Computed values

When zinc oxide (ZnO) in F-43m is calculated with DFT (LDA) (remark: doubtful: it includes the strain energy of another functional's geometry), the relative energy vs. the wurtzite polymorph is 6.48 meV/atom.
We ran DFT (LDA) on zinc-blende GaN and found that its relative energy vs. the wurtzite polymorph is 4.30 meV/atom.
We ran DFT-PBE on AlN in P63/mmc (started as NiAs type) and found that its relative energy vs. the wurtzite polymorph is 321.2 meV/atom.